{"compound": "CrAl3", "space_group": "I4/mmm", "system": "-1% uniaxial strain along [001]", "method": "r²SCAN", "remark": "not the ground state; doubtful", "m_L (most magnetic element) [μ_B]": -0.004, "E(ε) − E(0) [meV per atom]": 0.826, "σ (uniaxial, tension positive) [GPa]": -1.821}
{"compound": "Fe3Al", "space_group": "Fm-3m", "system": "+1.5% uniaxial strain along [110]", "method": "GGA-PBEsol", "m_L (most magnetic element) [μ_B]": 0.055, "E(ε) − E(0) [meV per atom]": 1.387, "σ (uniaxial, tension positive) [GPa]": 3.036}
{"compound": "Nb2Co4Si3", "space_group": "P-3m1", "system": "keeping the Nb2Co4Al3 lattice", "method": "r²SCAN", "remark": "doubtful", "m_L (most magnetic element) [μ_B]": 0.040}
{"compound": "NbFeIrNi", "space_group": "Pmmm", "method": "GGA-PBEsol", "m_L (most magnetic element) [μ_B]": 0.069}
{"compound": "L21 Co2FeAl", "method": "GGA-PBEsol", "m_L (most magnetic element) [μ_B]": 0.050}
{"compound": "Fe2Sb3", "space_group": "R-3c", "system": "+0.75% (0001) biaxial strain", "method": "r2SCAN+rVV10", "remark": "doubtful", "m_L (most magnetic element) [μ_B]": 0.098, "E(ε) − E(0) [meV per atom]": 0.719, "direction-averaged in-plane stress σ_ip (positive for tension) [GPa]": 0.727}
{"compound": "MnFeRhGe", "space_group": "F-43m", "system": "-2.4% biaxial strain in (111), no Poisson relaxation", "method": "DFT-LDA", "m_L (most magnetic element) [μ_B]": 0.037}
{"compound": "Ir3Co", "space_group": "I4/mmm", "system": "+1% uniaxial strain along [001]", "method": "r²SCAN", "remark": "doubtful", "m_L (most magnetic element) [μ_B]": 0.039, "E(ε) − E(0) [meV per atom]": 1.639, "σ (uniaxial, tension positive) [GPa]": 3.811}
{"compound": "NbNi2Fe", "space_group": "P4/mmm", "method": "rVV10", "m_L (most magnetic element) [μ_B]": 0.057}
{"compound": "CoCu2", "space_group": "P-3m1", "system": "-3% (0001) biaxial strain", "method": "GGA-PBEsol", "m_L (most magnetic element) [μ_B]": 0.053, "E(ε) − E(0) [meV per atom]": 27.90, "direction-averaged in-plane stress σ_ip (positive for tension) [GPa]": -14.30}
{"compound": "Co2GaGe", "space_group": "Fm-3m", "system": "+0.75% uniaxial strain along [111]", "method": "GGA-PBEsol", "m_L (most magnetic element) [μ_B]": 0.026, "E(ε) − E(0) [meV per atom]": 0.311, "σ (uniaxial, tension positive) [GPa]": 1.138}
{"compound": "TiMn2In", "space_group": "P4/mmm", "system": "keeping the TiMn2Al lattice", "method": "GGA-PBEsol", "remark": "doubtful", "m_L (most magnetic element) [μ_B]": 0.020}